DFT results

We ran r2SCAN molecular dynamics on the recoil ejection of N from the surface of bare β-Si3N4(10-10) (kick along the outward normal to the N atom, which has 2 N-Si bonds to the surface and is outermost, 1.32 nm² cell at 0 K, one trajectory after a recoil of 10.2 eV) and found that its E⊥(N) at t = 60.62 fs is 1.00 eV.